Simulation summary

## Cl5Cs2ISn (I4mm), on the lattice of Cs2GeCl5I
DFT (r2SCAN) results
static permittivity: 6.3

## ZnS (P3m1), +2.4% biaxial strain in the (0001) plane, other dimensions held
DFT (r2SCAN) results
static permittivity: 9.1
observed: unstrained ZnS (phase not stated): static permittivity 8.32 (298 K, eps11, clamped, at 10 kHz)

## CdHfN2 (R-3m), -0.8% biaxial strain in the (0001) plane
DFT-PBEsol results
remark: doubtful: two programs disagree under PBEsol
static permittivity: 60.1

## MgAl2SnO6 (R3), +1% biaxial strain in the (0001) plane
DFT-PBEsol results
static permittivity: 11.7

## Cd3PbSe6Zn2 (Cm)
DFT (r2SCAN) results
static permittivity: 12.2

## AlHKSb (R3m), -1% biaxial strain in the (0001) plane
DFT (r2SCAN) results
static permittivity: 8.9

## ordered LuAl0.5Ga0.5WO6 (P-3)
DFT-PBEsol results
static permittivity: 15.5

## antiferroelectric potassium cyanide
DFT (r2SCAN) results
static permittivity: 4.4
observed: KCN (Fm-3m): static permittivity 6.15 (298 K, at 2 MHz)

## ordered Mg0.25Cd0.25Zn0.5Se0.5S0.5 (C2)
DFT-PBEsol results
static permittivity: 9.2

## LiNbO3-type magnesium metatitanate (R3c), +2% biaxial strain in the (10-10) plane, other dimensions held
DFT-PBEsol results
static permittivity: 23.7
observed: unstrained MgTiO3 (R-3): static permittivity 17

## Ga3Ge2O14SbSr3 (P321), -1.5% biaxial strain in the (0001) plane
DFT (r2SCAN) results
static permittivity: 14.4

## ordered Ba0.5Sr2.5SiO5 (Fmm2), -2.4% biaxial strain in the (001) plane
DFT (r2SCAN) results
static permittivity: 17.8

## Ca4TeSe3 (R-3m), on the lattice of Sr4TeSe3
DFT (r2SCAN) results
static permittivity: 18.7

## Hg2S2Se2Si (P1)
DFT-PBEsol results
remark: doubtful
static permittivity: 16.1

## ordered ZnSn0.5Si0.5N2 (I-4), +1% biaxial strain in the (001) plane
DFT (r2SCAN) results
static permittivity: 10.8

## ordered SrGe0.5Si0.5N2 (I-4)
DFT (r2SCAN) results
static permittivity: 14.1